GGA-PBEsol predicts that NbNiPt in C2/c has a theoretical density of 13.53 g/cm³, a mean nearest-neighbour (NN) spacing of 2.667 Å, a cell length a of 4.695 Å, a unit-cell edge length b of 8.134 Å, a c of 4.741 Å and an interaxial angle β in the conventional cell of 109.9 deg.